[HSE06] monoclinic IGZO (space group P2/m), (W_In + V_In) complex, Ga and Zn ordered in rows, charge +1, spin 1/2, on the In site with 6 O at a mean 2.19 Å and the In site with 6 O at a mean 2.19 Å, about C1 symmetry, nucleus: O with 1 Zn at 2.02 Å and 2 In at 2.22 to 2.23 Å, with the most spin: N_p↑ − N_p↓ in the atom's PAW sphere = 0.726 electrons